Q: What does HISS give for oxygen interstitial near the heterointerface of an amorphous HfO₂ film on amorphous SiO₂ (2.2 Å into the amorphous SiO2 from interface 2, bonded to 1 O + 1 Si at charge 0, bonded to 1 Hf + 1 Si at charge -2) (remark: one site in one model; includes a wider rearrangement of the stack; not converged with the cell's size; the same calculation in HSE06 missed its lab check)?
A: The Fermi level above the amorphous HfO₂ VBM at which charge states 0 and -2 have equal formation energy is 1.93 eV.

Task: estimate the TASK result for hydrogen interstitial near the heterointerface of an amorphous HfO₂ film on amorphous Al₂O₃ (distance to interface 2 = 4.6 Å, in a-Al₂O₃, CN(O) = 1 at q = +1, CN(Al) = 2 at q = -1) (remark: one site in one model; the same calculation in HSE06 missed its lab check).
Answer: Fermi level above the amorphous HfO₂ VBM at which charge states +1 and -1 have equal formation energy 3.23 eV